compound  space group  functional  calculated E_g^dir [eV]  hole conductivity effective mass (directional harmonic mean) [m_0]
As2 Ga3 In1 Sb2  Amm2  HISS  0.561  0.106